When the (10-10) surface of Ti2Ge (space group P-62m) (6.0 Å film) is calculated with CHGNet 0.3.0 (machine-learned potential), the γ_surf is 1.35 J/m².
When the (11-20) surface of InSbO3 (space group R3m) (11.9 Å film) is calculated with DFT (LDA) (remark: doubtful: it includes the strain energy of another functional's geometry), the γ_surf is 0.98 J/m².